Computed values

Q: What does r2SCAN give for a Σ25 (710)/[001] symmetric tilt boundary in fcc aluminum?
A: The radius of the largest empty sphere, measured to the nearest atom center is 2.46 Å.

Task: estimate the r2SCAN result for the Σ9 (111)/(-1-15)[1-10] asymmetric tilt grain boundary in fluorite CoSi2 (remark: may include another fault beside the boundary; a lower structure may exist).
Answer: radius of the largest empty sphere, measured to the nearest atom center 2.36 Å

Q: What does r2SCAN give for the antiphase boundary on (0 0 1) with displacement vector 1/2[1 0 0] in fluorite PtAl2?
A: The largest void radius, taken to atomic centers with no atomic radius subtracted is 2.56 Å.

Task: estimate the r2SCAN result for the Σ13 (510)[001] symmetric tilt grain boundary in C11b WSi2.
Answer: radius of the largest empty sphere, measured to the nearest atom center 1.99 Å

Task: estimate the r2SCAN result for the Σ7 (21-30)[0001] symmetric tilt grain boundary in AlB2-type TiB2.
Answer: radius of the largest empty sphere, measured to the nearest atom center 1.76 Å

Q: What does r2SCAN give for the Σ5 (310)[001] symmetric tilt grain boundary in CsCl-type RhAl?
A: The radius of the largest empty sphere, measured to the nearest atom center is 2.24 Å.

Task: estimate the r2SCAN result for the Σ5 (310)[001] symmetric tilt grain boundary in bcc Mo.
Answer: radius of the largest empty sphere, measured to the nearest atom center 2.19 Å

Task: estimate the r2SCAN result for the asymmetric 40.5° grain boundary (5 -14 3)/(-5 -13 6) (Σ23) in fcc Cu.
Answer: largest void radius, taken to atomic centers with no atomic radius subtracted 2.00 Å

Q: What does r2SCAN give for the asymmetric 35.4° grain boundary (1 -4 1)/(-11 -4 5) (Σ27) in CsCl-type RuAl?
A: The largest void radius, taken to atomic centers with no atomic radius subtracted is 2.19 Å.

Task: estimate the r2SCAN result for the I1 stacking fault on (0 0 0 1) with displacement vector 1/6[2 0 -2 3] in hcp Ru.
Answer: largest void radius, taken to atomic centers with no atomic radius subtracted 1.90 Å

Task: estimate the r2SCAN result for the Σ19 [11̄0] symmetric tilt grain boundary with (116) boundary planes in NiAl (CsCl structure).
Answer: radius of the largest empty sphere, measured to the nearest atom center 2.00 Å

Q: What does r2SCAN give for the Σ11 (441)/(-2-25)[1-10] asymmetric tilt grain boundary in bcc Ta (remark: may depend on the cell's size)?
A: The radius of the largest empty sphere, measured to the nearest atom center is 2.14 Å.

Task: estimate the r2SCAN result for the Σ13 (431)[-111] symmetric tilt grain boundary in bcc Nb (remark: may depend on the cell's size).
Answer: radius of the largest empty sphere, measured to the nearest atom center 2.06 Å

Q: What does r2SCAN give for the Σ9 (111)/(-1-15)[1-10] asymmetric tilt grain boundary in L12 Al3Sc?
A: The radius of the largest empty sphere, measured to the nearest atom center is 2.18 Å.

Task: estimate the r2SCAN result for the (110)/(114)[11̄0] asymmetric tilt CSL boundary (Σ = 3) in B1-phase TiN.
Answer: radius of the largest empty sphere, measured to the nearest atom center 2.01 Å

Q: What does r2SCAN give for the (21-32) twin boundary in hcp Hf (remark: may depend on the cell's size; the boundary is a wide layer)?
A: The radius of the largest empty sphere, measured to the nearest atom center is 2.24 Å.

Q: What does r2SCAN give for the Σ9 (111)/(-1-15)[1-10] asymmetric tilt grain boundary in diamond-cubic C (remark: the boundary was relaxed in a higher electronic state)?
A: The radius of the largest empty sphere, measured to the nearest atom center is 1.86 Å.

Task: estimate the r2SCAN result for the asymmetric 83° grain boundary (-7 -3 2)/(1 -3 2) in θ-CuAl2.
Answer: largest void radius, taken to atomic centers with no atomic radius subtracted 2.18 Å

Q: What does r2SCAN give for the Σ35 (513)[11-2] symmetric tilt grain boundary in fluorite NiSi2 (remark: a lower structure may exist)?
A: The radius of the largest empty sphere, measured to the nearest atom center is 2.33 Å.

Task: estimate the r2SCAN result for the Σ3 [11̄0] (552)_1/(112)_2 asymmetric tilt boundary in a bcc W bicrystal.
Answer: radius of the largest empty sphere, measured to the nearest atom center 2.17 Å

Q: What does r2SCAN give for the Σ5 (210) twin boundary in B20 CoSi (remark: r2SCAN probably overstates its magnetism)?
A: The radius of the largest empty sphere, measured to the nearest atom center is 1.87 Å.

Task: estimate the r2SCAN result for the (2̄11) twin grain boundary in monoclinic HfO₂.
Answer: radius of the largest empty sphere, measured to the nearest atom center 2.21 Å

Task: estimate the r2SCAN result for the asymmetric 27.8° grain boundary (2 -8 7)/(-10 4 1) (Σ13) in fluorite AuAl2 (remark: may depend on the cell's size).
Answer: largest void radius, taken to atomic centers with no atomic radius subtracted 2.63 Å

Q: What does r2SCAN give for the FCC Ir symmetric tilt grain boundary (Σ29, tilt axis [001], plane (730))?
A: The radius of the largest empty sphere, measured to the nearest atom center is 2.20 Å.

Q: What does r2SCAN give for [11̄00](224̄3) STGB of hcp Re (remark: may depend on the cell's size)?
A: The radius of the largest empty sphere, measured to the nearest atom center is 2.16 Å.

Task: estimate the r2SCAN result for the asymmetric Σ9 (771)/(5̄5̄7) grain boundary with tilt axis [11̄0] in face-centered cubic gold (remark: a lower structure may exist; may depend on the cell's size).
Answer: radius of the largest empty sphere, measured to the nearest atom center 2.29 Å

Q: What does r2SCAN give for the (021) twin grain boundary in monoclinic ZrO₂ (remark: a lower structure may exist; may depend on the cell's size)?
A: The radius of the largest empty sphere, measured to the nearest atom center is 2.20 Å.

Task: estimate the r2SCAN result for the Σ5 (001) twist grain boundary in fcc Ag.
Answer: radius of the largest empty sphere, measured to the nearest atom center 2.15 Å

Q: What does r2SCAN give for the (111)[11̄0] symmetrical tilt grain boundary in SnO₂ with the rutile structure?
A: The radius of the largest empty sphere, measured to the nearest atom center is 2.05 Å.

Q: What does r2SCAN give for the Σ67 (337)[1-10] symmetric tilt grain boundary in rock-salt HfN (remark: may depend on the cell's size)?
A: The radius of the largest empty sphere, measured to the nearest atom center is 2.25 Å.

Q: What does r2SCAN give for [11̄00](112̄6) STGB of hcp Ti (remark: r2SCAN puts another bulk phase lower; a lower structure may exist; may depend on the cell's size)?
A: The radius of the largest empty sphere, measured to the nearest atom center is 2.15 Å.

Q: What does r2SCAN give for the Σ9 (111)/(-1-15)[1-10] asymmetric tilt grain boundary in rock-salt TaC?
A: The radius of the largest empty sphere, measured to the nearest atom center is 2.18 Å.